First-principles data

formula & symmetry & case & method & remark & result \\
\hline
L12 LaPd$_{3}$ & - & ε$_{biax}$ = -1% in the (001) plane & GGA-PBE & - & mean Fermi velocity 7.292 10⁵ m/s; energy relative to the unstrained cell 2.078 meV/atom; mean in-plane stress, positive in tension -1.762 GPa \\
Nb$_{3}$Sn (niobium stannide) & Pm$\bar{3}$m & - & GGA-PBEsol & doubtful & mean Fermi velocity 3.007 10⁵ m/s \\
EuGe$_{2}$ (europium digermanide) & P6/mmm & - & GGA-PBEsol & - & mean Fermi velocity 5.788 10⁵ m/s; largest spin moment on one atom 6.980 μB \\
Al$_{2}$Ni & P$\bar{3}$m1 & -2.4% [0001] uniaxial strain & r²SCAN & doubtful & mean Fermi velocity 6.299 10⁵ m/s \\